rev-vdW-DF2 predicts that the band of the bend of CH bonded to two C and Ru (the lower in wavenumber of 2 such; one mode per cell) at the reacting site after the step O-H* + Ru(EtCp)(dmpd) → O-Ru(dmpd)* + EtCpH (dmpd = 2,4-dimethylpentadienyl) on (101)-oriented alpha-cristobalite SiO2 with 4.9 Q3 Si-OH surface sites per nm² (1.6 nm² supercell) (remark: not checked against measurements; the product may have lower forms) has an integrated IR absorption intensity per cell, polarised along the surface normal of 0.4 km/mol.